DFT results

Sr2MnReO6 (Fm-3m)
functional: rSCAN
remark: doubtful
electronic density of states near the Fermi level (within about 0.2 eV): 0.378 states/eV per atom
spin polarisation near the Fermi level: -25.44 %
maximum local spin moment: 3.332 μB